{"formula": "orthorhombic O2 Te1", "sg": "Fdd2", "xc": "DFT-r2SCAN", "static dielectric constant": 17.3, "experiment": "O2 Te1 (P41212): static permittivity = 23.4 (single crystal, 298 K)"}
{"formula": "monoclinic C3 Lu2 N6", "sg": "C2/m", "xc": "DFT-PBEsol", "static dielectric constant": 11.2}
{"formula": "monoclinic Ge2 O8 Sn1 Zn2", "sg": "C2/m", "xc": "DFT-r2SCAN", "static dielectric constant": 11.5}
{"formula": "tetragonal CsCl2 (cesium chloride)", "sg": "I4/mmm", "xc": "AM05", "static dielectric constant": 10.3}
{"formula": "triclinic Al1 P1 S3 Se1", "sg": "P1", "case": "biaxial ε_∥ = -0.8%, (001) plane", "xc": "DFT-r2SCAN", "static dielectric constant": 7.3}
{"formula": "Rb4Pd2SeS3", "sg": "Cm", "xc": "DFT-PBEsol", "static dielectric constant": 9.6}
{"formula": "tetragonal N2 Si1 Zn1", "sg": "I-42d", "case": "under biaxial strain of +2% in the (110) plane, other dimensions fixed", "xc": "DFT-PBEsol", "static dielectric constant": 10.3}
{"formula": "cubic perovskite CsMgCl3", "sg": "Pm-3m", "xc": "DFT-PBEsol", "static dielectric constant": 8.4}
{"formula": "orthorhombic K2Li2HfTe4 (potassium lithium hafnium telluride)", "sg": "C222", "xc": "r2SCAN+D3(BJ)-ATM", "static dielectric constant": 9.3}
{"formula": "monoclinic Na2SnO3 (sodium tin oxide)", "sg": "C2/c", "xc": "DFT-PBEsol", "static dielectric constant": 6.7}
{"formula": "Mg3Sc2O6", "sg": "R3m", "xc": "DFT-PBEsol", "static dielectric constant": 14.3}
{"formula": "orthorhombic SrSnO3 (strontium tin oxide)", "sg": "Imma", "case": "shear strain of +2.25% between the [001] and [100] directions", "xc": "DFT-PBEsol", "static dielectric constant": 19.1, "experiment": "unstrained SrSnO3 (perovskite, Pnma): static permittivity = 18 (ceramic, 293 K, at 1 MHz)"}
{"formula": "RbNbCl6", "sg": "R-3", "case": "at 8 GPa", "xc": "DFT-r2SCAN", "static dielectric constant": 8.5}
{"formula": "monoclinic Br3 Fr2 I2 Na3", "sg": "C2/m", "xc": "DFT-r2SCAN", "static dielectric constant": 6.7}
{"formula": "trigonal K1 S2 Sb1", "sg": "P-3m1", "xc": "DFT-PBEsol", "remark": "doubtful: two programs disagree under PBEsol", "static dielectric constant": 68.4}
{"formula": "rhombohedral MgZnO2 (magnesium zinc oxide)", "sg": "R-3m", "xc": "LDA+U", "static dielectric constant": 13.8}
{"formula": "rhombohedral Mg3 O8 Sb2", "sg": "R-3m", "xc": "DFT-PBEsol", "static dielectric constant": 11.2}
{"formula": "GaAl4Sb5", "sg": "I-4", "xc": "DFT-r2SCAN", "static dielectric constant": 12.3}
{"formula": "SrAl2O4", "sg": "Pnma", "case": "on the lattice of CaAl2O4", "xc": "DFT-r2SCAN", "static dielectric constant": 9.9}
{"formula": "monoclinic K2 Mg1 S1 Te2 Zn1", "sg": "Cm", "xc": "DFT-PBEsol", "static dielectric constant": 10.0}
{"formula": "ScIn3Se6", "sg": "R3", "xc": "DFT-r2SCAN", "remark": "doubtful", "static dielectric constant": 23.6}
{"formula": "Bi6WO12", "sg": "R-3", "case": "+4.5% shear strain between [1-100] and [11-20]", "xc": "DFT-PBEsol", "static dielectric constant": 59.3}
{"formula": "La2Br4ICl", "sg": "Amm2", "case": "at 1 GPa", "xc": "DFT-r2SCAN", "static dielectric constant": 9.2}
{"formula": "trigonal Sc3In2GaN6 (scandium indium gallium nitride)", "sg": "P3m1", "xc": "DFT-PBEsol", "remark": "doubtful", "static dielectric constant": 13.3}
{"formula": "rhombohedral As1 F6 Tl1", "sg": "R-3", "case": "biaxial ε_∥ = -1.5%, (11-20) plane", "xc": "DFT-r2SCAN", "static dielectric constant": 8.4}
{"formula": "trigonal Sc3InY2N6 (scandium indium yttrium nitride)", "sg": "P3m1", "xc": "DFT-PBEsol", "remark": "doubtful", "static dielectric constant": 59.3}
{"formula": "cubic KAg3HfSe4 (potassium silver hafnium selenide)", "sg": "P-43m", "xc": "DFT-PBEsol", "static dielectric constant": 6.5}
{"formula": "cubic Cl3 P1 Sr3", "sg": "Pm-3m", "xc": "DFT-PBEsol", "static dielectric constant": 10.1}
{"formula": "rhombohedral Na4ZnSb2 (sodium zinc antimonide)", "sg": "R-3m", "xc": "DFT-PBEsol", "remark": "doubtful", "static dielectric constant": 10.8}
{"formula": "tetragonal AlInN2 (aluminum indium nitride)", "sg": "P-4m2", "xc": "r2SCAN+D4", "static dielectric constant": 10.0}
{"formula": "rhombohedral Cl1 Cs1 F6", "sg": "R-3m", "case": "uniaxial strain ε = -1% along [11-20]", "xc": "DFT-r2SCAN", "static dielectric constant": 7.5}
{"formula": "orthorhombic Ca3SnF2 (calcium tin fluoride)", "sg": "Cmcm", "xc": "DFT-r2SCAN", "remark": "doubtful", "static dielectric constant": 21.6}